Calculated properties

| crystal | functional | remark | WF_eff [eV] |
|---|---|---|---|
| crystalline V/a-Al$_{2}$O$_{3}$ interface | r²SCAN | a learned potential made the glass; this method failed its lab check | 3.811 |
| largely disordered Ni$_{3}$Hf/a-HfO$_{2}$ interface, interfacial oxygen 7 nm⁻² | r²SCAN | a learned potential made the glass; this method failed its lab check | 4.279 |
| Sb$_{3}$Ru/a-HfO$_{2}$ interface | r²SCAN | a learned potential made the glass; this method failed a lab check: effective work function on HfO₂ | 4.840 |
| crystalline HfTi/a-ZrO$_{2}$ interface, interfacial oxygen 4.5 nm⁻² | r²SCAN | a learned potential made the glass; this method failed its lab check | 3.638 |
| crystalline Hf3TiN4 on amorphous HfO2 | r²SCAN | a learned potential made the glass; this method failed its lab check | 4.565 |
| Mn$_{3}$Nb/a-HfO$_{2}$ interface | r²SCAN | a learned potential made the glass; this method failed a lab check: effective work function on HfO₂ | 3.864 |
| GaIr/a-ZrO$_{2}$ interface | r²SCAN | a learned potential made the glass; this method failed a lab check: effective work function on HfO₂ | 4.282 |
| largely disordered HfIr/a-Al$_{2}$O$_{3}$ interface, interfacial oxygen 7 nm⁻² | r²SCAN | a learned potential made the glass; this method failed its lab check | 4.144 |